DFT results

ScY4As5 (#87) by r²SCAN+SOC → N(E) within ~0.4 eV of EF 0.091 states/eV per atom